Nb2WTiO8 (space group No. 65), (100) surface plane, 10.2 Å film
functional: hybrid DFT (HSE06)
calculated band gap: 0.0 eV

Hf4C3N (space group No. 123), (110) surface plane, 6.9 Å film
functional: DFT (r2SCAN)
calculated band gap: 0.0 eV

Cd2SnGeAs4 (space group I-42m), (100) surface, 5.9 Å film
functional: DFT-PBEsol
calculated band gap: 0.4 eV

Mg2Si (space group Fm-3m), (311) surface, 17.2 Å film
functional: hybrid DFT (HSE06)
calculated band gap: 0.4 eV
experimental value: bulk Mg2Si (cubic, Fm-3m): band gap 0.77 eV

SnNi2S3 (space group P-3m1)
functional: HSE12s
remark: doubtful: it relaxed to a cell whose proportions differ from the given one's by over 8%
calculated band gap: 2.0 eV

SnPtS2Se2 (space group No. 8)
functional: HSE06+D3
calculated band gap: 1.3 eV

ScRhPtZn (space group No. 216), (110) surface plane, 4.4 Å film
functional: DFT-PBEsol
calculated band gap: 0.0 eV

Ba2CdBi2 (space group No. 36), (100) surface plane, 10.0 Å film
functional: hybrid DFT (HSE06)
calculated band gap: 0.8 eV

CsAu2As (space group No. 63)
functional: PBEsol0
calculated band gap: 2.2 eV

ordered Sr0.5Ca0.5F (space group No. 166), (10-10) surface plane, 11.8 Å film
functional: hybrid DFT (HSE06)
calculated band gap: 0.0 eV

β-OsP4 (space group P-1)
functional: HISS
calculated band gap: 2.4 eV
experimental value: band gap 0.6 eV (h, triclinic, powder, 450 to 500 K, thermal gap, twice the resistivity activation energy, resistivity vs temperature)

Al4N2PSb (space group Amm2)
functional: hybrid DFT (HSE06)
calculated band gap: 0.0 eV

LaScNiP2 (space group No. 186), (10-10) surface plane, 3.5 Å film
functional: r2SCAN+rVV10
calculated band gap: 0.2 eV

V8Ru (space group No. 139), (101) surface plane, 8.4 Å film
functional: DFT (r2SCAN)
calculated band gap: 0.0 eV

SrGeV2O8 (space group C2/m), (100) surface, 4.2 Å film
functional: HSEsol
calculated band gap: 2.3 eV

BaPt3As (space group No. 63)
functional: hybrid DFT (HSE06)
calculated band gap: 0.0 eV

ZnSiO3 (zinc metasilicate) (space group No. 160), (11-20) surface plane, 11.0 Å film
functional: sX-LDA
calculated band gap: 4.5 eV

t-hafnium dioxide, (100) surface plane, 3.6 Å film
functional: PBE0@PBE
remark: doubtful: the cells may differ in a second way, such as a distortion that only some of them made, so their differences needn't come from the stated change
calculated band gap: 6.3 eV
experimental value: HfO2 (phase not stated): band gap 6.0 eV (gate dielectric)

Pb2CdO2Br2 (space group No. 12)
functional: B3PW91
calculated band gap: 3.5 eV

Pd10Au2In3Bi (space group No. 47)
functional: DFT (r2SCAN)
calculated band gap: 0.0 eV

Ti2NbPd8 (space group No. 12), (100) surface plane, 13.2 Å film
functional: mBEEF
calculated band gap: 0.0 eV

TiCoGe2 (space group P4/nmm), (100) surface, 7.4 Å film
functional: r2SCAN+rVV10
calculated band gap: 0.0 eV

K2CuCoH6, (11-20) thin film, about 11 Å thick (on the ordered crystal's own axes), with Br for the outermost H
functional: hybrid DFT (HSE06)
calculated band gap: 1.8 eV

Ti4CSb2 (space group No. 139), (001) surface plane, 14.0 Å film
functional: PBEsol+DMFT
calculated band gap: 0.0 eV

CsTeSe3 (space group No. 14), (001) surface plane, 19.6 Å film
functional: DFT-PBEsol
calculated band gap: 0.5 eV

La3Pt2NiSn3, (10-10) thin film, about 13 Å thick (on the ordered crystal's own axes), with Lu for the outermost La
functional: rVV10
calculated band gap: 0.0 eV

TaNbCo (space group Fmmm), (110) surface, 8.5 Å film
functional: SOGGA
calculated band gap: 0.0 eV

BaNiGa2 (space group No. 63), (001) surface plane, 10.6 Å film
functional: r2SCAN+rVV10
calculated band gap: 0.0 eV

Sr2Pd, (001) film, about 10 Å thick
functional: PBEsol+SOC
calculated band gap: 0.0 eV

TiCu2Ga (space group No. 225), (110) surface plane, 6.3 Å film
functional: HSE03
calculated band gap: 0.0 eV

CoRuP2 (space group No. 11), (001) surface plane, 11.5 Å film
functional: DFT-PBEsol
calculated band gap: 0.0 eV

Li3As (space group P63/mmc), (0001) surface, 11.7 Å film
functional: evGW0@r2SCAN
calculated band gap: 2.4 eV